Simulation summary

Q: What does DFT (PBEsol) give for C4CrNb3 [Pm-3m, No. 221] (remark: doubtful)?
A: The formation energy referenced to the Fm-3m phases of NbC and CrC is 66.55 meV/atom.